Calculated properties

| compound | symmetry | system | method | result |
|---|---|---|---|---|
| ZnCrF$_{6}$ | R-3 | -1.2% [0001] uniaxial strain | HSE06 | calculated band gap 3.16 eV |
| Sc2CoPd | P4/mmm | - | WC | density of states within about 0.2 eV of the Fermi level 0.554 states/eV per atom; mean Fermi velocity 5.162 10⁵ m/s; spin polarisation near the Fermi level 3.79 %; largest spin moment on one atom 0.792 μB |
| AuAlS$_{2}$ | C2/c | under biaxial strain of +1.5% in the (001) plane | r2SCAN | lattice constant a 14.73 Å; lattice constant b 3.608 Å; lattice constant c 6.125 Å; density 6.218 g/cm³; mean distance to the nearest neighbour 2.351 Å; shortest distance from Al to its first shell of neighbours 2.385 Å |
| Al$_{7}$N$_{2}$P$_{4}$As | R3m | constrained to the Ga$_{7}$N$_{2}$P$_{4}$As lattice | HSE06 | calculated band gap 0.52 eV |